lithium niobite (LiNbO2) in R3m, hydrogen interstitial, under the most favorable growth conditions for the defect; r2SCAN with HSE06 band edges; formation energy with Fermi level at valence band top (charge +1): 1.74 eV; formation energy with Fermi level at valence band top (charge 0): 3.26 eV; formation energy with Fermi level at valence band top (charge -1): 5.30 eV